DFT results

At the r2SCAN meta-GGA level, a sulfur dopant on an oxygen site in hafnium zirconate in Pc (O position, neighbour shell 2 Hf + 1 Zr averaging 2.11 Å, spin moment 1 μB at q = +3, 0 μB at q = +2, metastable at q = +2) (remark: one charge is never the lowest (negative U)) shows a generalized coordinate change ΔQ, charge states +3/+2 of 3.06 amu^½ Å and a largest shift in atomic position between the relaxed +3 and +2 charge states of 0.27 Å.
According to HSE06 hybrid DFT, a magnesium dopant on a silicon site neighboring antisite carbon on the silicon sublattice in 4H-carborundum in P6_3mc (Si(k) and Si(k) sites, total magnetization 1 μ_B (q = -1) and 0 μ_B (q = -2)) has a generalized coordinate change ΔQ, charge states -1/-2 of 0.78 amu^½ Å and a largest shift in atomic position between the relaxed -1 and -2 charge states of 0.07 Å.
According to HISS, substitutional tellurium neighboring substitutional bismuth in elemental silicon (M_tot = 1 μ_B at q = +2, M_tot = 0 μ_B at q = +1) (remark: one charge is never the lowest (negative U); it has rearranged away from the named sites; the pair isn't bound at some charges) has a generalized coordinate change ΔQ, charge states +2/+1 of 9.43 amu^½ Å and a largest shift in atomic position between the relaxed +2 and +1 charge states of 0.63 Å.
At the HISS level, an oxygen vacancy neighboring a magnesium dopant on a hafnium site in monoclinic hafnium(IV) oxide (O site type: 3 × Hf at mean 2.08 Å, spin polarization 1 μB at q = +1 and 0 μB at q = 0) (remark: one charge is never the lowest (negative U)) shows a generalized coordinate change ΔQ, charge states +1/0 of 3.40 amu^½ Å and a largest shift in atomic position between the relaxed +1 and 0 charge states of 0.24 Å.
At the r2SCAN meta-GGA level, Be on Ga's site next to a vacancy of N in wurtzite GaN in P63mc (net spin 1 μB at charge +1 and 0 μB at charge 0) (remark: one charge is never the lowest (negative U)) shows a generalized coordinate change ΔQ, charge states +1/0 of 3.49 amu^½ Å and a largest shift in atomic position between the relaxed +1 and 0 charge states of 0.23 Å.